Formula; Space group; Theory; Result
La5Ni2In4; Pbam; r2SCAN meta-GGA; "magnetisation μ0M 0.014 T; spin polarization of the density of states at the Fermi level 7 %"
SrBi; #194; r2SCAN+rVV10; "Sr 4d partial density of states at the Fermi level per eV per Sr atom 0.13; Bi 6s partial density of states at the Fermi level per eV per Bi atom 0.015; Bi 6p partial density of states at the Fermi level per eV per Bi atom 0.40"
CsZnScF6; #74; r2SCAN meta-GGA; E_form -3.47 eV atom⁻¹
BaMgSn2; Pnma; r2SCAN meta-GGA; "Ba 5p orbital occupancy per atom 6.0; DOS-weighted average of E − EF over occupied Ba 5p states -14.27 eV; Sn 5s orbital occupancy per atom 1.6; DOS-weighted average of E − EF over occupied Sn 5s states -7.62 eV; Sn 5p orbital occupancy per atom 3.5; DOS-weighted average of E − EF over occupied Sn 5p states -2.47 eV"